Simulation summary

CuScSeTe in No. 160, fixed CuGaSeTe cell by HSE06 -> calculated band gap 0.42 eV